Within EV93, the (001) surface of GeSi3 (space group Pmmn) (21.9 Å film, hydrogen-capped) is found to have an electron affinity χ of 3.43 eV.